First-principles data

GGA-PBEsol gives CdCu5 [P6/mmm] a volume per atom of 13.6 A^3/atom.